r2SCAN gives La6PAs5 (No. 12) a shortest La–neighbor distance in the first coordination shell of 3.058 angstrom and a maximum distance from La to its first-shell neighbors of 3.117 angstrom.

r2SCAN gives La5Cd2Sn (No. 140) (-3.6% biaxial strain in the (001) plane) (remark: doubtful) a shortest La–neighbor distance in the first coordination shell of 3.343 angstrom.

r2SCAN gives La2Au4Zn2AlGa (No. 21) (+5.4% shear strain between [100] and [010]) (remark: doubtful: the k-mesh, or the interpolation on it, may be too coarse) a shortest La–neighbor distance in the first coordination shell of 3.258 angstrom.

r2SCAN gives La4PdPt3Si4 (No. 5) a shortest La–neighbor distance in the first coordination shell of 3.181 angstrom and a maximum distance from La to its first-shell neighbors of 3.292 angstrom.